According to LDA on r²SCAN geometries, the I2 stacking fault on (0001) in CdS (P63mc) (under 2% tensile biaxial strain in the plane) has an electron potential energy discontinuity at the fault, positive if higher on the cation-face side of -0.105 eV. At the PBEsol on r²SCAN geometries level, the inclusion of four hexagonally stacked layers on (111) in GaSb (F-43m) (both faces together) shows an electron potential energy discontinuity at the fault, positive if higher on the cation-face side of -0.037 eV. According to LDA on r²SCAN geometries, the intrinsic stacking fault on (111) in zinc selenide (ZnSe) (#216) (under 3% tensile strain along the plane's normal, counting the work against that constant stress) has an electron potential energy discontinuity at the fault, positive if higher on the cation-face side of 0.000 eV. According to PBEsol on r²SCAN geometries, the I1 stacking fault on (0001) in AlN (P63mc) (under 3% compressive strain along the plane's normal, counting the work against that constant stress) has an electron potential energy discontinuity at the fault, positive if higher on the cation-face side of -0.387 eV.